Sc2NiGe6 (C2/m) / r2SCAN / theoretical E$_g$: 0.00 eV
CdC2O4 (P21/c) / r²SCAN+rVV10 / G-modulus: 29 GPa / elastic modulus (E): 75 GPa
Sr3NiNb2O9 (P-3c1) / r2SCAN / area-weighted mean surface energy from the Wulff construction: 1.25 J/m² / flatness of the equilibrium crystal shape: 1.02 / elongation of the Wulff shape: 1 / 5 nm particle formation energy: -2.842 eV per atom
triclinic BaSrAsF (P-1, triclinic) / r2SCAN / compression modulus: 31 GPa
hexagonal Ti$_2$PSe$_2$ (P6$_3$mc, hexagonal) / r2SCAN / E$_{form}$: -1.28 eV per atom
SrPmCdF7 (P-1) / HSE06 (remark: 4f levels left out) / theoretical min. direct gap: 6.13 eV / theoretical band gap with SOC: 5.99 eV
triclinic EuBi$_{11}$O$_{11}$(SO$_3$)$_6$F (P1, triclinic) / HSEsol / theoretical E$_g$: 0.95 eV
trigonal BaSr$_2$Cu$_2$Cd$_2$P$_4$ (P-3, trigonal) / HSE06 / volume: 23.1 Å³ per atom
Ca24PdSn3O30(O2) (P4mm) / r²SCANh / volume: 14.3 Å³ per atom
monoclinic TlMg$_5$Cd$_2$InSe$_8$ (P2/m, monoclinic) / r2SCAN / E$_{form}$: -1.10 eV per atom
orthorhombic ScCoGa (Pnma, orthorhombic) / PBEsol / total magnetic moment per atom: 0.00 μB/atom
tetragonal Li$_2$WO$_4$ (I-4, tetragonal) / r2SCAN / energy gain on self-trapping of an excess electron: 1.02 eV / self-trapped electron level depth: 2.33 eV / W-centered electron polaron level depth: 2.33 eV